Computed values

Compound  Space group  System  Theory  Remark  Result
CrTe2I  C2/m  sheet, 2 layers  HSE06+D3(BJ)  -  electron affinity 4.41 eV
zinc tantalum nitride (ZnTa2N4)  I4_1/amd  substitutional Cu impurity at the Zn site (CuZn), on 1 of 4 sublattice sites  PBEsol+U  doubtful: the moment doesn't fit the electron count, so bands are partly filled on this k-mesh  calculated occupied-unoccupied gap 0.000 eV
SiGe  Pmmn  substitutional Al impurity at the Si site (AlSi), on 1 of 16 sublattice sites  r2SCAN  -  substitutional energy 0.50 eV
H2MnAsO5  C2/c  -  HSE06  not the ground state  lattice parameter along the a axis 6.980 Å; cell length b 7.919 Å; c 7.528 Å
TlPO3  P21/c  neutral O vacancy (site 3 of 3), 40-atom cell  RS-DDH+SOC  -  calculated largest gap near EF 5.946 eV; calculated occupied-unoccupied gap 5.946 eV
Mg2CdZnO4  P-4m2  Ga substituting for Zn, 1 in 8  HSE06  doubtful: it includes the strain energy of another functional's geometry  substitutional energy -0.37 eV
Sn4TeSe3  Pm-3m  -  r2SCAN  -  highest Γ-point phonon frequency of the simulation cell 96.60 cm^-1
molybdenum ruthenium iridium oxide (MoRuIrO6)  P3m1  -  r2SCAN  -  formation energy -1.14 eV per atom